| compound | case | functional | remark | equilibrium charge state at E_F = E_VBM of monolayer MoS2 [e] | most stable charge state for E_F at the CBM of single-layer MoS2 [e] |
|---|---|---|---|---|---|
| V_S + 2H defect close to the a-SiO2/1L-MoS2 interface | 1.5 Å from interface 1 in monolayer MoS2 | HSE06+D3(BJ) | one site in one model; shallow levels aren't counted | 2 | -1 |
| V_S + 2H defect close to the a-HfO2/1L-MoS2 interface | 1.5 Å from interface 1 in monolayer MoS2 | r2SCAN+rVV10 | one site in one model; shallow levels aren't counted; the passivant doesn't stay bonded at the defect; its depth differs with its charge; a broken-symmetry spin state | 2 | 0.00 |